First-principles data

| compound | symmetry | system | method | result |
|---|---|---|---|---|
| Ga3InSb4 | P-4m2, No. 115 | P-4m2 atomic arrangement | PET-OMat-S (machine-learned potential) | volume 31.6 Å³ per atom |
| NiPdCoFe | Pmmm, No. 47 | uniaxial strain ∥ [010]: +1.5% | PBE | density of states within about 0.2 eV of the Fermi level 0.733 states/eV per atom; spin polarisation near the Fermi level -60.70 %; largest spin moment on one atom 2.926 μB; energy relative to the unstrained cell 1.046 meV/atom; uniaxial stress, positive in tension 1.914 GPa |